Crystal & Space group & System & Functional & Remark & Result \\
\hline
Ni & Fm-3m & open step along [11-2] on the (111) surface, unreconstructed, one layer high, from the vicinal (465) surface with terraces 12.2 Å wide & LDA on rescaled PBEsol geometries & the same calculation in r2SCAN+rVV10 missed its lab check & step formation energy per period 905 meV; step formation energy per length 215.7 meV/Å \\
cubic platinum & Fm-3m, #225 & ledge along [011] on the (100)-oriented surface, vicinal model: unreconstructed (11 -1 1), single-height steps, terrace width = 15.2 Å & RPBE on rescaled PBEsol geometries & the same calculation in r2SCAN+rVV10 missed its lab check; not converged with the slab's thickness or the k-mesh; the unreconstructed terrace may be unstable against steps & step formation energy per period -14 meV; step formation energy per length -4.8 meV/Å \\
cubic iridium & Fm-3m, #225 & ledge along [1-10] on the (110)-oriented surface, vicinal model: unreconstructed (5 5 -1), single-height steps, terrace width = 9.6 Å & DFT (PBEsol) & the same calculation in r2SCAN+rVV10 missed its lab check; not converged with the slab's thickness or the k-mesh; the unreconstructed terrace may be unstable against steps & step formation energy per period -109 meV; step formation energy per length -40.1 meV/Å \\
TiN & Fm-3m & A step (close-packed, with a square microfacet) on the Ti-ended (111) surface, unreconstructed, one layer high, from the vicinal (335) surface with terraces 9.5 Å wide, lowest-energy edge termination in PBEsol at midway chemical potentials, whose least coordinated atom is N with 3 neighbours, with 1.3 more N atoms per period than the crystal and its terraces would have & DFT (PBEsol) & the same calculation in r2SCAN+rVV10 missed its lab check; the unreconstructed terrace may be unstable against steps & step formation energy per period (chemical potentials midway between the pure elements' limits) -623 meV; step formation energy per length (chemical potentials midway between the pure elements' limits) -209.1 meV/Å; step formation energy per period (Ti-rich, at pure Ti's chemical potential) 1969 meV; step formation energy per period (N-rich, at pure N's chemical potential) -3214 meV \\